| crystal | symmetry | system | functional | linear absorption coefficient at a wavelength of 248 nm from HSE06 hybrid-functional bands [per μm] | HSE06 high-frequency dielectric constant in the independent-particle approximation |
|---|---|---|---|---|---|
| O2Pd | Pnma, #62 | wavelength: 248 | HSE06 with independent particles | 135.13 | 8.66 |